When Zn-Mo co-doped wurtzite AlN with 25% Zn and 8.33% Mo on the cation sites (zero external stress, single Al32Zn12Mo4N48 SQS cell, concerted ferroelectric switching via layered hexagonal geometry) is calculated with r2SCAN+rVV10 (remark: an electronic state is unsure), the V‡ per cation site is 20.78 Å^3 and the c/a ratio at the transition state is 1.295.
When an Ir substitutional on Ga in ordered Ga0.25Al0.75P (space group P-43m, no. 215) (ordered phase of the alloy) is calculated with r2SCAN with HSE06 band edges, the maximum stable charge state, q_max is 2 e and the lower limit of the stable charge states is -1 e.
We ran RPBE//r2SCAN+rVV10 on the reaction SiH2Cl2(g) → SiHCl2* + H* (dissociative adsorption; SiHCl2 goes to the B atom and H to the Ge atom) at the two atoms of one dimer (bare Ge and bare B) on clean Ge(001)-2×1 (2.56 nm² cell) (remark: r2SCAN+rVV10 missed its lab check on barriers; a higher saddle may lie on the way; one fragment hasn't reached its own site; other bonds change too; the saddle covers only a later part of the step; the saddle covers only part of the step) and found that its Ea,rev is 1.06 eV.
We ran DFT-r2SCAN on an In atom (bonded to 5 O; 3.84 Å from the defect) at an O vacancy holding one H (charge -1; as H on metal; the missing O was bonded to 2 In and 2 Zn; nearest metals Zn at 1.7 Å, In at 1.9 Å, Zn at 2.2 Å, In at 2.4 Å and Zn at 3.3 Å) in amorphous indium gallium zinc oxide with an atomic ratio of In:Ga:Zn = 3:1:1 (remark: not checked against measurements; a learned potential made the glass; it may ionize in a larger cell; metals trap two of the electrons, and in HSE06 such forms are almost never as stable as charge +1; without the cell's charged background, about 0.2 eV higher per unit of positive charge; with the core hole its sign may differ) and found that its In 1s binding energy shift in the initial-state approximation, relative to the In mean in the pristine film is -0.31 eV and its initial-state In 1s core-level shift (CLS) from the same atom's binding energy in the pristine structure is 0.07 eV.
We ran r2SCAN+rVV10 on a surface Hf atom (bonded to 6 O, and to N of the adsorbate; 1.2 Å below the adsorbate-free surface's top heavy atom) beside intact adsorbed NF3 on hydroxylated (001) surface of monoclinic HfO2 with 7.6 bridging OH groups per nm² (adsorbate coverage of 0.95 per nm²) (remark: at best metastable, as a reacted form is lower) and found that its distance from Hf to its nearest bonded O neighbour is 1.97 angstrom, its Hf-O bond length (max) is 2.21 angstrom and its Hf–N bond length to the adsorbate is 2.81 angstrom.
We ran RPBE//rev-vdW-DF2 on the decomposition of surface-bound Al(CH3)Cl2 to surface-bound Al(CH3)Cl and chlorine adatom on Co(0001) (remark: this method puts whole depositions too far uphill; a bond is so stretched that an adsorbate may be little more than its pieces) and found that its surface reaction energy ΔE, each adsorbate in its own cell is -0.13 eV.
We ran ωB97M-V/SMD//B3LYP-D4 with no outer waters on aqueous [Au(C2H3N3)2]⁺ (linear, singlet, ligand bound by 2 ring N, protonated at ring N ×2; ligand, in any protonation state: 1,2,4-triazole) and found that its highest occupied molecular orbital (HOMO) energy is -10.103 eV, its LUMO level (possibly a diffuse orbital) is 1.041 eV, its Gibbs energy of solvation in a continuum solvent is -241.5 kJ/mol and its dipole moment about the center of mass is 4.61 D.
We ran r2SCAN+rVV10 on Be+Hf co-substituted AlN in the zinc blende structure (cation site fractions: Be 12.5%, Hf 12.5%) (relaxed lattice parameters and positions (zero stress), one Al36Be6Hf6N48 SQS, no configurational averaging) and found that its Al effective coordination number is 4.0, its average first-shell bond length of Al is 1.894 angstrom, its Hf effective coordination number is 4.0, its average first-shell bond length of Hf is 2.027 angstrom, its Be effective coordination number is 3.8 and its average first-shell bond length of Be is 1.831 angstrom.
When a Se vacancy with added F near the interface of amorphous Al2O3 on monolayer WSe2 (1.6 Å into the monolayer WSe2 from interface 1) is calculated with HSE06+D3(BJ) (remark: one site in one model; includes a wider rearrangement of the stack; not checked against measurements), the binding energy (positive if bound) relative to interstitial F 0.1 Å into the amorphous Al2O3 (Fermi level at the VBM of monolayer WSe2) is 1.45 eV and the binding energy (positive if bound) relative to interstitial F 0.1 Å into the amorphous Al2O3 (Fermi level at mid-gap of monolayer WSe2) is 0.88 eV.
When an In atom (bonded to 5 O; 3.85 Å from the defect) at an O vacancy holding one H (charge -1; as H on metal; the missing O was bonded to 1 Ga and 2 Zn; nearest metals Zn at 1.4 Å, Ga at 1.8 Å, Zn at 2.0 Å, Zn at 3.4 Å and In at 3.6 Å) in amorphous indium gallium zinc oxide with an atomic ratio of In:Ga:Zn = 1:1:4 is calculated with HSE06 on r2SCAN geometries (remark: such values missed their lab check, which had only other elements; a learned potential made the glass; it may ionize in a larger cell; metals trap two of the electrons, and in HSE06 such forms are almost never as stable as charge +1), the ¹¹⁵In nuclear quadrupole coupling constant (C_Q) is -198 MHz.
We ran DFT-r2SCAN on Pt migration by the vacancy mechanism in HfC (space group Fm-3m) (on C's site, paired with a vacancy of C) and found that its Bader charge on Pt at the saddle point is -1.34 e, its magnetic moment of Pt at the transition state is 0 μ_B, its defect relaxation volume in the saddle-point configuration is 24.9 Å^3, its nearest platinum-carbon distance at the transition state is 2.15 angstrom and its nearest platinum-hafnium distance at the transition state is 2.51 angstrom.
We ran HSE06 ΔSCF on r2SCAN geometries on a Ga atom (neighbours O at 1.83, 1.85 and 1.96 Å; H at 1.59 Å; nearest metal Ga at 2.86 Å; 1.59 Å from the defect) at an O vacancy holding two H (charge +2; as one H on metal and a hydroxyl; the missing O was bonded to 1 In and 2 Ga; nearest metals Ga at 1.8 Å, In at 2.2 Å, Ga at 2.5 Å, Ga at 3.4 Å and Ga at 3.8 Å) in amorphous indium gallium zinc oxide with an atomic ratio of In:Ga:Zn = 2:3:1 (remark: not checked against measurements; a learned potential made the glass; without the cell's charged background, about 0.2 eV higher per unit of positive charge) and found that its core-electron binding energy shift ΔCEBE of Ga 2p from the Ga mean in the defect-free film is 0.51 eV.
When gaseous CrO2HEt (name: ethylhydridodioxochromium) is calculated with binary-encounter-Bethe (BEB) theory on G0W0 levels//ωB97X-D3(BJ) (remark: not checked against measurements), the total electron impact ionisation cross-section at 100 eV is 12.6 Å², the total electron impact ionisation cross-section at 200 eV is 10.7 Å², the total electron impact ionisation cross-section at 500 eV is 6.59 Å² and the total electron impact ionisation cross-section at 1000 eV is 4.09 Å².
We ran HSE06-D3(BJ)//r2SCAN+rVV10 on the reaction SiH3* + H* → SiH4(g) (recombinative desorption) at an adatom and the nearest rest atom (N-SiH3 and Al-H) on AlN(0001)-(2×2) with N_ad atoms on an otherwise H-covered surface (1.00 nm² supercell) (remark: not checked against measurements) and found that its ΔE_rxn (separated products) is 3.60 eV, its energy of reaction to the adsorbed products (desorption not included) is 2.90 eV and its desorption energy E_des (gaseous product) is 0.69 eV.
When the conversion of adsorbed N2O to adsorbed NO plus adsorbed nitrogen on Ru(0001) covered beforehand by 0.6 p-cymene per nm² (1.59 nm² cell, cymene: p-cymene) is calculated with harmonic transition-state theory on rev-vdW-DF2 (remark: this method missed its lab check on clean surfaces' barriers), the log₁₀ of the forward rate constant kf (s⁻¹) at 200 °C is 12.1, the log₁₀ of the forward rate constant kf (s⁻¹) at 300 °C is 12.2, the log₁₀ of the forward rate constant kf (s⁻¹) at 400 °C is 12.3 and the log10(k_rev/s⁻¹) at 300 °C, per site at unit coverages is -7.6.
We ran collision-limit rate theory on ωB97M-V//ωB97X-D3(BJ) on the gas-phase abstraction Ru(C2H5)Cp(CO)2 + Br → Ru(CH3CH)Cp(CO)2 + HBr (remark: not checked against measurements; no saddle was found, and the real rate may be far lower) and found that its decadic logarithm of an upper limit on the probability that a collision results in reaction at 100 °C in the high-pressure limit is -4.5, its decadic logarithm of an upper limit on the probability that a collision results in reaction at 200 °C in the high-pressure limit is -3.1, its decadic logarithm of an upper limit on the probability that a collision results in reaction at 300 °C in the high-pressure limit is -2.2 and its decadic logarithm of an upper limit on the probability that a collision results in reaction at 400 °C in the high-pressure limit is -1.6.